Cu2InAlSe2S2 [P1]
functional: r2SCAN, over all directions
effective mass of electrons: 0.17 m_e

SmRh₂Zn₃ [P6/mmm], (0001) slab, sites: 1
functional: RPA, on RPBE's structures
oxygen adsorption energy in the random phase approximation: -0.78 eV

Zr₃As [P4₂/n], (001) slab
functional: r2SCAN meta-GGA
surface energy per unit area: 1.75 J m⁻²

PdIn3 [Cmcm], (010) surface
functional: r2SCAN meta-GGA
vacuum work function: 4.29 eV

Na₂HgSnS₄ [I-4]
functional: r2SCAN+rVV10
remark: with most of the surface rearranged
elongation of the equilibrium crystal shape: 1.01
flatness of the crystal's equilibrium form: 1
area fraction of the dominant facet family in the Wulff shape: 75 %
average surface energy of the equilibrium crystal shape: 0.39 J m⁻²
5 nm particle formation energy: -0.704 eV/atom
equilibrium morphology sphericity: 0.91

ordered Mg₀.₇₅Cd₀.₂₅Te [P-4m2]
functional: G₀W₀@r2SCAN (with r2SCAN's spin-orbit coupling added)
calculated direct bandgap E_g,dir (G0W0 with SOC): 3.14 eV
smallest vertical gap minus band gap by single-shot GW including spin-orbit effects: 0.00 eV

Nb₃SeS₃ [P6₃/m]
functional: r2SCAN+rVV10
calculated bandgap: 0.00 eV

Ac2Ga2Te [R-3m]
functional: r2SCAN+rVV10
atomic volume: 30.6 Å3/atom

V₄SiC₃ [P6₃/mmc]
functional: r2SCAN meta-GGA
density ρ: 5.52 g/cm3
decomposition energy ΔE_d (compound minus competing phases): 66 meV per atom
energy of cohesion: 6.34 eV/atom
DOS at the Fermi level: 0.71 per eV per atom

chalcopyrite copper aluminum disulfide
functional: r2SCANh
calculated E_g (direct): 3.01 eV
density ρ: 3.49 g/cm3
decomposition energy ΔE_d (compound minus competing phases): -92 meV per atom
lab value: band gap 3.5 eV (chalcopyrite, direct), density 3.47 g/cm³ (chalcopyrite)

Ni₇Cu₃ [R-3m]
functional: DFT (PBEsol)
remark: the magnetic order is undecided
magnetization M: 0.00 μB/atom
lab value: Cu0.3Ni0.7 (alloy): saturation moment per atom 0.17 μB (150 K, 23.4 nm thick film, at 4.5 kOe, polarized neutron reflectometry)

diopside (calcium magnesium metasilicate)
functional: HSE06 hybrid DFT
calculated E_g (direct): 7.03 eV

PtSi₇O₁₆ [C2]
functional: r2SCAN meta-GGA
E_form: -2.60 eV/atom

Ta4NiGe [P4/mcc]
functional: r2SCAN meta-GGA
atomic volume: 16.1 Å3/atom

InAsF₆ [R-3]
functional: r2SCAN meta-GGA
E_form: -2.25 eV/atom

La₄Ru [I4₁/amd], (101) slab
functional: RPBE
energy of oxygen adsorption with the revised Perdew–Burke–Ernzerhof (RPBE) functional: -2.94 eV
E_ads of CO (RPBE): -2.31 eV
RPBE ΔΔE_ads (O − CO): -0.63 eV

lanthanum zinc pentaborate [P2₁/c]
functional: HSE06 hybrid DFT
calculated E_g (direct): 7.23 eV

PbHg₇Zn₂₄S₃₂ [Cm]
functional: HSEsol
magnetization M: 0.00 μB/atom

FeV₂O₆ [P-1]
functional: r2SCAN+U
bulk modulus: 92 GPa

Sc₃Ga₅O₁₂ [Ia-3d], gold interstitial (Auᵢ)
functional: the study of a defect (r2SCAN, against HSE06's band edges)
formation energy of the defect with the Fermi level at mid-gap, under growth conditions that favour it: 5.62 eV
formation energy of interstitial Au at mid-gap, referenced to elemental Au: 5.62 eV

CaTi₂SnO₆ [Amm2]
functional: the study of doping limits (r2SCAN, against HSE06's band edges)
E_CBM − E_pin for n-type doping: 0.74 eV
p-type doping limit above the VBM: 0.49 eV

Ba₃Ta₂O₇ [I4/mmm]
functional: r2SCAN meta-GGA
shear modulus: 71 GPa
elastic modulus: 183 GPa

Hf₂Ir₆H [Fm-3m]
functional: r2SCAN meta-GGA
E_form: -0.74 eV/atom

Gd₄Al₄O₁₁ [Pm]
functional: r2SCAN meta-GGA
atomic volume: 10.8 Å3/atom

Zr₃PbC [Pnma]
functional: r2SCAN meta-GGA
bulk modulus: 139 GPa

Li₄Zr₃O₈ [C2/m]
functional: r2SCAN+rVV10
magnetization M: 0.00 μB/atom

MgSb2(PO4)2(OH)2 [P1], (010) surface
functional: r2SCAN meta-GGA
surface energy per unit area: 0.43 J m⁻²

Zn₂V₄O₉ [C2/c]
functional: r2SCAN+U+rVV10
bulk modulus: 159 GPa

MgCdSe2 [Pmn21], (010) surface
functional: DD-RSH-CAM, as a correction to r2SCAN+rVV10
EA (DD-RSH-CAM): 3.93 eV
ionisation energy of the most stable surface (DD-RSH-CAM): 7.02 eV

rubidium ferrate [Pnma]
functional: r2SCAN meta-GGA
largest atomic magnetic moment: 1.28 μB
volume magnetization μ_0M: 0.00 T
energetic preference for ferromagnetism over the lowest-lying alternative ordering: -1 meV per magnetic atom

Ba₂Ta₂O₇ [Cmcm]
functional: HSE06 hybrid DFT
calculated E_g (direct): 4.42 eV

Ca₁₆Zr₁₅TiO₄₈ [P-1]
functional: r2SCAN0
magnetization M: 0.00 μB/atom